Simulation summary

Q: What does OFR2 give for AgInTeSe [I2<sub>1</sub>2<sub>1</sub>2<sub>1</sub>]?
A: The mixing energy relative to AgInTe<sub>2</sub> and AgInSe<sub>2</sub> in the I-42d structure is 10.76 meV per atom.